Simulation summary

Calculations on GdFeO3-type lanthanum vanadite with DFT (LDA) yield a net magnetic moment of 0.39 μB per atom.

Calculations on Ba$_{2}$Mn$_{3}$As$_{2}$O$_{2}$ (I$\bar{4}$m2) (-3% [110] uniaxial strain, lateral dimensions fixed) with DFT (PBE) yield a net magnetic moment of 0.44 μB per atom.